{"formula": "rock-salt ZnS", "sg": "Fm-3m", "xc": "r2SCAN", "E − E_ZB [meV per atom]": 313.9}